When F-site Br in β-yttrium trifluoride (site 4c, coordination 3 Y + 8 F, d_mean = 2.63 Å) is calculated with DFT (r2SCAN), the net atomic charge of Br from Bader analysis, defect charge state +4 is 1.54 e, the net atomic charge of Br from Bader analysis, defect charge state +2 is 0.50 e, the net atomic charge of Br from Bader analysis, defect charge state +1 is -0.03 e, the net atomic charge of Br from Bader analysis, defect charge state 0 is -0.60 e, the net atomic charge of Br from Bader analysis, defect charge state -3 is -0.64 e and the net atomic charge of Br from Bader analysis, defect charge state -4 is -0.65 e.